compound & symmetry & system & method & result \\
\hline
Ge$_5$Si$_3$ & P3m1, no. 156 & 1 GPa & TPSS & volume per atom 22.0 Å^3/atom \\
Fe$_{16}$Mg$_6$P$_7$ & Fm$\bar{3}$m, no. 225 & - & DFT (PBE) & enthalpy of formation -0.30 eV/atom \\
Pb4SSe3 & Pmm2 & started as Pm & r2SCAN+rVV10 & calculated density 8.013 g/cm^3; mean nearest-neighbor separation 3.002 Å; a 4.309 Å; unit-cell parameter b 12.22 Å; unit-cell edge length c 4.319 Å; shortest interatomic distance involving Pb 2.943 Å \\
Hf$_7$Si$_8$Zr & Pmmm, no. 47 & - & DFT (r2SCAN) & volume per atom 17.6 Å^3/atom \\